At the r²SCAN level, orthorhombic WRu3 (space group Pmmn) shows a W 5d projected DOS at the Fermi level (states/eV per W atom) of 0.67 and a Ru 4d projected DOS at the Fermi level (states/eV per Ru atom) of 0.97.